We ran DFT-LDA on LuZrInAl (P4mm) and found that its density of states within about 0.2 eV of the Fermi energy is 1.008 states/eV per atom and its mean Fermi speed is 3.002 10⁵ m/s.
When Co7CuNi2 (P3m1) is calculated with DFT (PBEsol), the atomic volume is 10.5 Å^3/atom.
We ran PBEsol0 on HgZnSeTe (P3m1) and found that its calculated energy gap is 0.89 eV.
We ran DFT (PBEsol) on YZr7 (Immm) and found that its atomic volume is 23.4 Å^3/atom.
We ran HSE06 hybrid DFT on HfTiGe2O8 (I-4) (+1.6% biaxial strain in the (001) plane) and found that its photon energy at which the absorption coefficient reaches 10 μm⁻¹ is 4.239 eV, its spectral reflectance at 589 nm is 13.93 %, its index of refraction n for 589 nm light is 2.191, its absorption index k at 589 nm is 0.000, its index of refraction n for 193 nm light is 2.473 and its absorption index k at 193 nm is 0.901.
When Hf2TiPd2Ni2Sb4 (Pm) (under 16 GPa) is calculated with r2SCAN meta-GGA, the distance from Sb to its farthest first-shell neighbor is 3.024 Å and the relative change in volume ΔV/V0 is -10.10 %.
When β-BeO (+0.5% biaxial strain parallel to (001)) is calculated with DFT (PBEsol), the static dielectric constant is 7.0. In the lab, unstrained BeO (P63mc) shows a static permittivity of 6.7 (ceramic).
We ran DFT-LDA on GeSi5 (P3m1) (remark: doubtful: it includes the strain energy of another functional's geometry) and found that its formation energy is 0.02 eV/atom.
When AgGe2Te3 (C2/m) (C2/m order) is calculated with mBEEF (remark: doubtful: it includes the strain energy of another functional's geometry), the configurational energy (Immm ordering taken as zero) is 0.201 meV atom⁻¹.
We ran DFT-LDA on TaW2Pt (Fm-3m) and found that its density of states within about 0.2 eV of the Fermi energy is 1.256 states/eV per atom and its mean Fermi speed is 2.560 10⁵ m/s.
We ran r2SCAN meta-GGA on Ti2BAs (Cmcm) (using the Zr2BAs cell parameters) and found that its mean nearest-neighbour distance is 2.401 Å and its mean radius of the first coordination shell around the titanium site is 2.630 Å.
When Ge2H12B2N2 (P21/c) (under 1 GPa) is calculated with G0W0+BSE, the n(589 nm) with excitonic effects is 1.910.